Simulation summary

With PBE, we obtain for the (100) surface of rutile GeO$_{2}$ (space group P4$_{2}$/mnm) (d$_{slab}$ = 6.7 Å) an ionization potential of 8.4 eV. Calculations on the (100) surface of InGa$_{2}$B$_{2}$P$_{5}$ (space group I-4m2) (d$_{slab}$ = 5.4 Å) with PBEsol yield a mean distance to the nearest neighbour of 2.146 Å, a distance between the film's outermost nuclei of 4.285 Å and a shortest distance between two atoms of 1.925 Å. Calculations on a sheet of beta-GaSe (space group P6$_{3}$/mmc) (3L) with MACE-MPA-0+D3(BJ) (machine-learned potential) yield a cleavage energy of 0.3 J/m². Calculations on Cd6S5Te (space group P1) with LDA (remark: doubtful: the gap is so narrow that the bands may be inverted) yield a hole mass (harmonic mean over directions) of 0.190 m_e. Calculations on the (001) surface of tetragonal WSi2 (space group I4/mmm) (3.9 Å film) with PBE yield a density of states within about 0.2 eV of the Fermi level of 1.087 states/eV per atom. Calculations on Si on the N site (next to 3 Al and 1 In) in InAlN$_{2}$ (space group P3m1) (doped with 5.56% silicon, biaxially strained by +1.6% in the ordered crystal's own (0001) plane) with PBEsol yield a net spin moment of the cell of 1 μB and a largest spin moment on one atom of 0.177 μB. Calculations on the (010) surface of Ta$_{2}$AsP (space group Imm2) (d$_{slab}$ = 8.6 Å) with PBE yield a mean distance to the nearest neighbour of 2.535 Å, a distance between the film's outermost nuclei of 7.103 Å and a shortest distance between two atoms of 2.459 Å. With SevenNet-0+D3(BJ) (machine-learned potential), we obtain for Cs$_{3}$RbBr$_{2}$I$_{2}$ (space group R-3m) (remark: doubtful: it relaxed to a cell whose proportions differ from the given one's by over 8%) a volume of 50 Å³ per atom. With PBE+D3(BJ), we obtain for Mg on the Sb site in SbSeI (space group Pnma) (x_Mg = 12.5%) a lattice constant a of 8.694 Å, a lattice constant b of 4.048 Å, a lattice constant c of 10.43 Å, a mean distance from the doped site to its 5 nearest neighbours of 2.768 Å and a change in volume per atom of -0.415 %. With LAK, we obtain for trigonal Te (space group P3121) a calculated gap between filled and empty levels of 0.193 eV. With PBE, we obtain for a sheet of GaBi$_{2}$SbTe$_{6}$ (remark: doubtful: the cell and its end members may not have kept one structure) an energy of mixing from Bi3SbTe6 and Ga3SbTe6 as such sheets of 36.46 meV/atom. Calculations on the (0001) surface of LiHg$_{3}$ (space group P6$_{3}$/mmc) (d$_{slab}$ = 9.4 Å) with LDA yield a mean distance to the nearest neighbour of 2.929 Å, a distance between the film's outermost nuclei of 7.132 Å and a shortest distance between two atoms of 2.900 Å.